Calculated properties

When In2AgNb (P4/mmm, tetragonal) is calculated with sX-LDA, the mean density of states in a window of roughly ±0.4 eV centred on EF is 0.262 states/eV per atom.
When SnZn2Sc2 (P4/mbm, tetragonal) is calculated with mBEEF, the mean density of states in a window of roughly ±0.4 eV centred on EF is 0.491 states/eV per atom.
When Mo6Ta5Hf (Immm, orthorhombic) is calculated with r2SCAN meta-GGA, the mean density of states in a window of roughly ±0.4 eV centred on EF is 0.893 states/eV per atom.
We ran HISS on an iron-on-nickel substitution (site 2 of 4) in Ni7Pd3 (P-6m2, hexagonal) (14.3% Fe) (remark: doubtful: the cell isn't fully relaxed) and found that its mean density of states in a window of roughly ±0.4 eV centred on EF is 0.354 states/eV per atom, its spin polarization near EF is -38.77 %, its total magnetization of the cell is 10.35 μ_B and its largest local spin magnetic moment μ_spin is 3.408 μ_B.
When Ge substituting for Cu in Pt7Cu (Fm-3m) (1 in 4) is calculated with OFR2, the mean density of states in a window of roughly ±0.4 eV centred on EF is 1.125 states/eV per atom.
We ran HSE06 hybrid DFT on the neutral aluminum vacancy (4-fold site) in Al3Zn4AuSr2 (P-4m2, tetragonal) (40-atom cell) and found that its mean density of states in a window of roughly ±0.4 eV centred on EF is 0.380 states/eV per atom.
We ran r2SCAN+rVV10 on the neutral zinc vacancy in ZnSc3O (Pm-3m, cubic) (40-atom cell) and found that its mean density of states in a window of roughly ±0.4 eV centred on EF is 0.623 states/eV per atom.
We ran AM05 on W3MoGe2Si6 (C2/m) and found that its mean density of states in a window of roughly ±0.4 eV centred on EF is 0.150 states/eV per atom.
We ran r2SCAN meta-GGA on WRu6Al5 (Cmmm) and found that its mean density of states in a window of roughly ±0.4 eV centred on EF is 0.489 states/eV per atom.
We ran HSE06 hybrid DFT on a neutral hydrogen interstitial in Ag6SrBa2 (P-31m, trigonal) (27-atom cell) and found that its mean density of states in a window of roughly ±0.4 eV centred on EF is 0.330 states/eV per atom.
We ran mTASK on a sodium-on-strontium substitution in SnPt3Sr2 (R-3m, rhombohedral) (1 in 8) and found that its mean density of states in a window of roughly ±0.4 eV centred on EF is 0.364 states/eV per atom.
When PtSeTe (C2/m) is calculated with DFT-LDA, the mean density of states in a window of roughly ±0.4 eV centred on EF is 0.356 states/eV per atom.